| compound | space group | case | theory | vacuum work function [eV] |
|---|---|---|---|---|
| MgYRh | P-62m | (10-10) slab, slab thickness = 12.5 Å | TASK | 2.47 |
| TaCo6Ge6 | P6/mmm | (10-11) slab, slab thickness = 7.5 Å | PBEsol | 4.91 |